Simulation summary

## Rb2Zn2OSeS (Cm)
GAM results
effective mass of electrons: 0.25 m_e

## Sc$_2$AsSe (P4/mmm)
DFT-HSE06 results
average volume per atom: 20.2 Å³ per atom

## cubic ZrN, -2.4% uniaxial strain along [001]
HSEsol results
computed electronic band gap: 0.00 eV
expt.: unstrained ZrN (NaCl type, Fm-3m): band gap 0 eV (a metal, no gap)

## BiAuO$_4$ (I$\bar{4}$)
MACE-MPA-0 (machine-learned potential) results
remark: doubtful: it relaxed to a cell whose proportions differ from the given one's by over 8%
bulk elastic modulus: 28 GPa

## In$_2$PdIrMg$_4$ (P$\bar{6}$m2)
optB88-vdW results
remark: doubtful: it includes the strain energy of another functional's geometry
formation energy per atom: -0.39 eV per atom

## Zn$_3$Pd$_2$Sc (P4mm)
DFT-PBEsol results
mean density of states in a window of roughly ±0.4 eV centred on E$_F$: 0.439 states/eV per atom

## MgTl2SiSe4 (I-42m), -1% biaxial strain in the (001) plane
DFT-r2SCAN results
average volume per atom: 26.6 Å³ per atom

## AlZn$_3$ (Pm$\bar{3}$m)
BEEF-vdW results
average volume per atom: 15.9 Å³ per atom

## Zn$_3$PBrI$_2$ (Pm)
rMGGAC results
computed direct band gap: 3.049 eV

## Hf4Zr2TiCrN4 (Imm2)
HISS results
mean density of states in a window of roughly ±0.4 eV centred on E$_F$: 0.327 states/eV per atom
spin polarisation in the vicinity of the Fermi level: 19.05 %
maximum local spin moment: 3.136 μB

## PbGe$_5$ (Imm2)
DFT-HSE06 results
Debye characteristic temperature from elastic data: 292.9 K

## α-AgGaO2 (R-3m), +1.5% shear strain between [11-20] and [0001]
DFT-r2SCAN results
E$_{strain}$: 0.113 meV atom⁻¹
shear stress: 0.203 GPa

## V$_2$H (C222)
SCAN results
formation energy per atom: -0.20 eV per atom

## WSn$_2$MgO$_6$ (R3)
AM05 results
computed electronic band gap: 1.66 eV

## Ni$_2$PtCo (P4/mmm)
SevenNet-0 (machine-learned potential) results
formation energy per atom: -0.04 eV per atom

## Cd3HgSe2Te2 (P3m1)
PET-OMat-S (machine-learned potential) results
bulk elastic modulus: 38 GPa